Task: estimate the LDA on r2SCAN+rVV10 geometries result for an isolated slab with 8 metal-atom layers built from bulk P21/c ZrO₂ in the (110) orientation (5 H₂O adsorbed on each surface per 39 Å² cell) (remark: the same calculation in r2SCAN+rVV10 missed its lab check).
Answer: surface energy σ (mean of both faces, relative to the crystal and free H2O at 0 K) -1.48 J/m2 and adsorption energy per H₂O relative to the bare film (negative if favorable) -1.462 eV

Task: estimate the PBEsol on r2SCAN+rVV10 geometries result for a free-standing (100) film of 6 cation layers cut from polar orthorhombic (Pca21) HfO2 (polar axis c, with 1 × (O added as a peroxide) on each face per 25 Å² cell) (remark: not checked against measurements).
Answer: surface energy σ (mean of both faces, relative to the crystal and free O2 at 0 K) 1.59 J/m2, energy with respect to the bulk monoclinic (P21/c) phase and isolated O₂ at 0 K 478.3 meV per cation, E(parent bulk) − E(monoclinic P21/c bulk) 60.0 meV per cation, peroxide formation energy per added O, referenced to the clean slab and O₂ (negative = exothermic) -0.065 eV and absolute vacuum-level difference between the two surfaces 0.00 eV

Q: What does LDA on r2SCAN+rVV10 geometries give for a freestanding (101)-oriented Hf₀.₅Zr₀.₅O₂ thin film 8 cation layers thick, cut from the ferroelectric orthorhombic Pca2_1 phase (polar axis c, Hf and Zr in alternate planes, with 1 × (O replaced by N on the positive face and O replaced by F on the negative face) per 37 Å² cell) (remark: not checked against measurements)?
A: The surface energy σ (mean of both faces, relative to the crystal and free HF and NH3 and H2O at 0 K) is 2.04 J/m2, the energy relative to the bulk monoclinic (P21/c) phase and free HF and NH3 and H2O at 0 K is 630.3 meV per cation, the E(parent bulk) − E(monoclinic P21/c bulk) is 43.3 meV per cation, the energy change from the bare film (per pair of charges put on the faces, taking up HF and NH3 and giving off H2O, negative if favorable) is -0.053 eV and the vacuum level offset ΔE_vac (positive polar face minus negative polar face) is -0.61 eV.